DFT results

formula; symmetry; case; theory; remark; result; experiment
spiroffite (Mn₂Te₃O₈); -; (110) surface; r2SCAN+rVV10; -; ionisation energy 4.69 eV; -
ScInN2; Pmc21; -; HSE06 with spin-orbit coupling where it matters, over all directions; -; conduction-band effective mass 0.34 m_e; -
Ge2 S1 Te2(110); Cmc2₁; -; r2SCAN+rVV10; -; γ_surf 0.35 J m-2; -
Cu6 S42 Si5 Y18 Zr1; R3; -; r2SCANh; -; "computed Eg (with SOC) 2.75 eV; D_calc 4.04 g/cm3; decomposition energy (negative if stable) 16 meV/atom"; -
V1 Zn6; R-3; -; r2SCAN+rVV10; -; "max. atomic moment 2.23 μB; spontaneous magnetization 0.00 T; Fermi-level spin polarization magnitude 0.00 %; energy of the lowest non-ferromagnetic order relative to the ferromagnetic state -6 meV per magnetic atom"; -
Al1 V1(010); Cmmm; -; r2SCAN; -; γ_surf 1.72 J m-2; -
CaTi3O7; Pnma; In on Ca's site; the study of a defect in HSE06 (with r2SCAN's lattice and size correction); -; "defect acceptor charge transition level (CTL) relative to EV from the HSE06 hybrid functional 4.50 eV; distance of the deepest charge transition level from the closer band edge, calculated with HSE06 0.65 eV; HSE06 depth of the In donor level below the CBM 0.65 eV"; -
Mn2 Nb2 O9 Zn2; P-3c1; -; r2SCAN; -; "D_calc 5.64 g/cm3; decomposition energy (negative if stable) 41 meV/atom; E_coh 5.50 eV atom⁻¹"; -
Au3 Cs1 K2 Sb2; R-3m; potassium self-interstitial (Kᵢ); the study of a defect (r2SCAN+rVV10, against HSE06's band edges); -; "formation energy of the defect with the Fermi level at mid-gap, under growth conditions that favour it 0.97 eV; formation energy of the interstitial with the Fermi level at midgap, referenced to the pure element 0.38 eV"; -
CeSi (cerium monosilicide); Pnma; -; r2SCAN+rVV10; -; computed electronic band gap 0.00 eV; band gap 0 eV (FeB type, a metal, no gap)
Co4 Gd1 Sn6; I-42m; -; r2SCAN; -; cell volume per atom 18.9 Å³ per atom; -
Ta4Ga2N; Pbam; (101) surface; r2SCAN+rVV10; -; workfunction 3.93 eV; -
hexagonal ErInO₃; -; -; r2SCAN+rVV10; -; "D_calc 8.06 g/cm3; decomposition energy (negative if stable) 16 meV/atom"; -
V36Rh17PdC18; P-6m2; -; r2SCAN; -; computed electronic band gap 0.00 eV; -
As2 Co2 La1; I4/mmm; -; r2SCAN; -; "Wulff shape elongation 1; flatness of the equilibrium crystal habit 1.57; average surface energy of the equilibrium crystal shape 0.86 J m-2; energy of formation for a particle 5 nanometres in size -0.628 eV atom⁻¹; Wulff crystal sphericity 0.85"; -
C1 Hf3 Pd1(001); Cmcm; -; r2SCAN; -; γ_surf 2.17 J m-2; -
Ga2 O6 Sr3; P2₁/c; -; a search for surface states (r2SCAN); may differ on a face or cut of like energy; "computed total in-gap energy width of surface states 0.16 eV; computed extent of occupied surface states into the band gap 0.12 eV; computed energy depth to which empty surface states extend into the bandgap 0.04 eV"; -
Cd4 Hg7 Pd1 S4 Te8; P1; -; r2SCAN+rVV10; -; "D_calc 7.03 g/cm3; decomposition energy (negative if stable) 116 meV/atom; E_coh 2.25 eV atom⁻¹"; -
Cu2 K1 Se4 Ta1; Ama2; -; r2SCAN; -; r2SCAN electronic dielectric constant 5.32; -
Al1 Fe1 Y1; Imma; -; r2SCAN; -; formation enthalpy -0.27 eV atom⁻¹; -
Ba5 Ir4 Mg1 O18; P1; -; r2SCAN; -; cell volume per atom 15.0 Å³ per atom; -
Ca5 O13 V3; P6₃/m; -; r2SCAN; -; "D_calc 3.21 g/cm3; decomposition energy (negative if stable) 9 meV/atom; E_coh 5.94 eV atom⁻¹"; -
HfZr4N5; I4/m; -; r2SCAN; -; B0 267 GPa; -
Co7 Fe1; Fm-3m; oxygen in an interstitial position (Oᵢ); r2SCAN; -; "interstitial oxygen binding energy 0.42 eV; lattice volume expansion due to a single oxygen interstitial 10.0 Å^3; net cell magnetic moment change ΔM for one added O atom 0.76 μB"; -
Bi1 Dy1 Se3; R3m; -; r2SCAN+rVV10; -; "modulus of elasticity in shear 21 GPa; modulus of elasticity 52 GPa"; -
chalcopyrite BeSiAs₂; -; -; DD-r2SCANH with spin-orbit coupling; -; computed electronic band gap 1.69 eV; -
Cu7 Li6; R-3m; -; r2SCAN; -; magnetization M 0.00 μB per atom; -
Sr4IrO6; R-3c; (13-41) surface; r2SCAN; may be polar; γ_surf 1.13 J m-2; -
GaAl3O6; R-3; interstitial Na; the study of a defect (r2SCAN, against HSE06's band edges, with one trapped carrier's self-interaction removed); -; "formation energy of the defect with the Fermi level at mid-gap, under growth conditions that favour it 3.54 eV; formation energy of the interstitial with the Fermi level at midgap, referenced to the pure element 2.20 eV"; -
LaMn2Ge2; I4/mmm; (103) surface; r2SCAN; -; γ_surf 1.00 J m-2; -
YPd4Si2; P42/mnm; -; r2SCAN; -; formation enthalpy -0.86 eV atom⁻¹; -
Bi8 Nb1 O32 Sb7; P-1; -; G0W0 with spin-orbit coupling; -; computed electronic band gap 4.27 eV; -